Calculations on the (110) surface of chalcopyrite cadmium tin arsenide with r2SCAN+rVV10 yield an ionization energy of 5.18 eV.
Calculations on the (023̄) surface of Sc₇BiLa₈O₂₄ in No. 2 with r2SCAN meta-GGA yield an ionization energy of 5.24 eV.
Calculations on the (011) surface of ReLi₅N₄ in No. 59 with r2SCAN meta-GGA yield an ionization energy of 4.49 eV.
With r2SCAN+rVV10, we obtain for the (116) surface of MoLa₂O₆ in No. 142 an ionization energy of 6.33 eV.
Calculations on the (101̄1) surface of Sr₂H₃I in No. 164 with r2SCAN+rVV10 yield an ionization energy of 4.37 eV.
Calculations on the (011̄2) surface of gallium borate (GaBO₃) in No. 152 with r2SCAN meta-GGA yield an ionization energy of 7.80 eV.
Calculations on the (211) surface of cubic perovskite strontium germanate with r2SCAN meta-GGA yield an ionization energy of 6.52 eV.
With r2SCAN meta-GGA, we obtain for the (210) surface of NaSrSb in Pnma an ionization energy of 4.04 eV.